With HSE06 on r2SCAN geometries, we obtain for an O atom (bonded to 2 Ga and 2 Zn at 1.89 to 2.30 Å) in amorphous InGaZnO4 generated with a cooling rate of 3 K/ps (defect-free quenched configuration #5) (remark: such values missed their lab check; a learned potential made the glass) a NQCC C_Q for ¹⁷O of 3.50 MHz.